{"compound": "methylated a-SiO2 (SiOCH model) with 2.8 Si-CH3 and 1.4 OH per nm²", "system": "inhibitor layer of hexafluoroacetylacetone (enol) (bound by Hhfac + OH* → C5HO2F6* + H2O), in-plane cell area 1.45 nm²", "method": "optB88-vdW//r²SCAN+rVV10", "remark": "r2SCAN+rVV10 missed its lab check on layers' densities and losses; another form might fill its gaps; one patch of a glass that a learned potential made; the slab may have a lower form; this layer may not form", "number of molecules per unit area at saturation (until sites run out or further molecules gain over 0.6 eV less than the first) [molecules per nm²]": 0.7}
{"compound": "amorphous Al2O3 with 7.2×10¹⁴ OH/cm²", "system": "inhibitor layer of 1-octanethiol (bound by OctSH + OH* → C8H17S* + H2O), in-plane cell area 1.11 nm²", "method": "optB88-vdW//r²SCAN+rVV10", "remark": "r2SCAN+rVV10 missed its lab check on layers' densities and losses; one patch of a glass that a learned potential made; the full layer is unfavourable at 200 °C and 100 Pa; the slab has a lower form", "number of molecules per unit area at saturation (until sites run out or further molecules gain over 0.7 eV less than the first) [molecules per nm²]": 5.4}